According to r²SCAN+rVV10, rhombohedral NaTlAl₂Cl₈ (R-3, #148) has a ΔH_f of -1.85 eV atom⁻¹.
According to r2SCAN, orthorhombic ZrVCu (Amm2, #38) has a ΔH_f of -0.06 eV atom⁻¹.
According to r2SCAN, Ru2O3F3 (R-3) has a ΔH_f of -1.49 eV atom⁻¹.
At the r²SCAN+rVV10 level, monoclinic C₂₂H₁₄O₃ (Cc, #9) shows a ΔH_f of -0.04 eV atom⁻¹.
At the r2SCAN level, orthorhombic CmCr₂B₆ (Immm, #71) shows a ΔH_f of -0.52 eV atom⁻¹.
According to r²SCAN+rVV10, tetragonal LaSnBi₂ (P4/mmm, #123) has a ΔH_f of -0.61 eV atom⁻¹.
At the r2SCAN level, tetragonal Sc₂InGa₂ (P4/mbm, #127) shows a ΔH_f of -0.64 eV atom⁻¹.
According to r2SCAN, KCuHgF6 (P312) has a ΔH_f of -1.99 eV atom⁻¹.
At the r²SCAN+rVV10 level, tetragonal Tl₉ThTe₆ (I4/m, #87) shows a ΔH_f of -0.52 eV atom⁻¹.
According to r²SCAN+U, rhombohedral BaCo₂(PO₄)₂ (R-3, #148) has a ΔH_f of -2.46 eV atom⁻¹.
At the r²SCAN+rVV10 level, triclinic C₂₆H₁₀F₂N₄Se₂ (P-1, #2) shows a ΔH_f of 0.11 eV atom⁻¹.
According to r²SCAN+U, orthorhombic LiMnCrO₄ (Imma, #74) has a ΔH_f of -2.23 eV atom⁻¹.
According to r²SCAN+rVV10, monoclinic Rb₂CeCl₈ (C2/m, #12) has a ΔH_f of -1.93 eV atom⁻¹.
According to r²SCAN+U, trigonal GdMnSbO₆ (P312, #149) has a ΔH_f of -2.41 eV atom⁻¹.
According to r2SCAN, La2RhAu2 (C2/m) has a ΔH_f of -0.85 eV atom⁻¹.
At the r2SCAN level, NbNi14Sb (P4/mmm) shows a ΔH_f of -0.04 eV atom⁻¹.
According to r²SCAN+rVV10, triclinic C₁₅H₁₄N₄O (P-1, #2) has a ΔH_f of -0.04 eV atom⁻¹.
At the r²SCAN+U level, Ba3Fe2TiO9 (P-3m1) shows a ΔH_f of -2.56 eV atom⁻¹.
According to r2SCAN, tetragonal Ti₃TaRu₄ (I4/mmm, #139) has a ΔH_f of -0.74 eV atom⁻¹.
At the r²SCAN+U level, Rb3UF7 (Cm) shows a ΔH_f of -3.50 eV atom⁻¹.
At the r2SCAN level, trigonal CdZnPdF₆ (P-31c, #163) shows a ΔH_f of -2.13 eV atom⁻¹.
According to r2SCAN, orthorhombic Pt₇Ge₂B₂ (Cmmm, #65) has a ΔH_f of -0.28 eV atom⁻¹.
At the r2SCAN level, monoclinic Sr₂Zn₂In (C2/c, #15) shows a ΔH_f of -0.37 eV atom⁻¹.
At the r2SCAN level, Hf11Co4Al9 (Cmmm) shows a ΔH_f of -0.46 eV atom⁻¹.
At the r²SCAN+rVV10 level, K3Bi2CrSe6 (C2/m) shows a ΔH_f of -0.96 eV atom⁻¹.
According to r²SCAN+rVV10, FrKSb3 (Fmmm) has a ΔH_f of -0.44 eV atom⁻¹.
According to r²SCAN+U, orthorhombic Na₃CoO₄ (Fmm2, #42) has a ΔH_f of -1.31 eV atom⁻¹.
At the r2SCAN level, orthorhombic FeCo₂Ni₅ (Pbam, #55) shows a ΔH_f of -0.03 eV atom⁻¹.
At the r2SCAN level, tetragonal Ca₂NiCoN₂ (P4₂/mnm, #136) shows a ΔH_f of -0.73 eV atom⁻¹.
At the r2SCAN level, trigonal SrCrAtO₆ (P312, #149) shows a ΔH_f of -1.61 eV atom⁻¹.
According to r²SCAN+rVV10, orthorhombic Cs₄Cl₃F (Cmmm, #65) has a ΔH_f of -2.42 eV atom⁻¹.
At the r2SCAN level, monoclinic MgBe₂F₆ (C2/c, #15) shows a ΔH_f of -3.60 eV atom⁻¹.